Calculated properties

GGA-PBEsol gives Au1 In4 in C2/m an enthalpy of formation of -0.1 eV/atom. GGA-PBE gives a neutral C vacancy in Nb2AlC MAX phase in P63/mmc (32-atom cell) an electronic DOS in a window of about ±0.4 eV centered on the Fermi energy of 0.438 states/eV per atom. GGA-PBEsol gives As1 Au6 S6 Sb1 in R3 a density ρ of 8.908 g/cm³, a mean nearest-neighbour distance of 2.329 Å, a length of lattice vector a of 10.53 Å, a c of 9.146 Å, a mean As–neighbor distance (3 nearest neighbors) of 2.365 Å and a mean Sb–neighbor distance (3 nearest neighbors) of 2.554 Å. optB88-vdW gives Zn3CdTeSe3 in R3m (remark: doubtful: it includes the strain energy of another functional's geometry) an enthalpy of formation of -0.6 eV/atom. GGA-PBEsol gives Bi substituting for Te in Pb1 Te1 in Fm3̄m (sublattice concentration 1/16) (remark: doubtful: it includes the strain energy of another functional's geometry) a substitution energy of 1.4 eV. PBE+D3(BJ) predicts that a two-dimensional crystal of rhombohedral BiI₃ (3 monolayers) has a conduction band minimum below the vacuum level of 3.9 eV. GGA-PBE gives S substituting for N in C1 N2 Ti3 in P3̄m1 (sublattice concentration 1/8) a substitution energy of 2.4 eV. rev-vdW-DF2 predicts that a neutral Se monovacancy (next to 3 W) in Nb1 Se4 W1 in P6̄m2 (supercell of 24 atoms) (remark: doubtful) has an electronic DOS in a window of about ±0.4 eV centered on the Fermi energy of 0.492 states/eV per atom. GGA-PBE gives Cd1 S3 Te2 Zn4 in R3m an elastic tensor component C13 of 31.28 GPa, an elastic tensor component C33 of 103.1 GPa, an elastic tensor component C44 of 19.20 GPa, a VRH Poisson's ratio of 0.308, a longitudinal acoustic velocity (polycrystalline average) of 4.155 km s⁻¹ and a shear sound speed (polycrystalline) of 2.187 km s⁻¹. GGA-PBE predicts that Ag1 Cu1 In2 Se4 in I4̄ has a bulk modulus of 49 GPa. GGA-PBE gives Ti2CN in Pmmn (remark: doubtful: it includes the strain energy of another functional's geometry) an enthalpy of formation of -1.3 eV/atom. GGA-PBE gives the (010) surface of SiO2 in Pna21 (10.7 Å film) a surface energy γ of 1.9 J/m^2. Experimentally, SiO2 (amorphous) has a mean surface energy of 0.26 J/m² (296 K, total surface energy, anhydrous, heat of solution). HSE06@PBE gives a two-dimensional crystal of Bi1 Sb1 Se1 Te2 in R3m (2 monolayers) (remark: doubtful) a conduction band minimum below the vacuum level of 4.2 eV. GGA-PBE predicts that Fe in I4/mmm has an electronic DOS in a window of about ±0.4 eV centered on the Fermi energy of 1.255 states/eV per atom and a largest local spin magnetic moment μ_spin of 1.542 μ_B. Experiment gives Fe (γ (fcc)) an ordered moment of 0.7 μB (for Fe, precipitates in fcc copper, 1.5-4.6 K, neutron diffraction). PET-OMat-S (machine-learned potential) gives Ga1 In1 Se2 in P4/nbm a frequency of the highest optical mode at Γ in the computed cell of 237.5 cm^-1. GGA-PBEsol gives the (001) surface of RhNi2Al3 in C2/m (18.7 Å film) a surface energy γ of 1.8 J/m^2.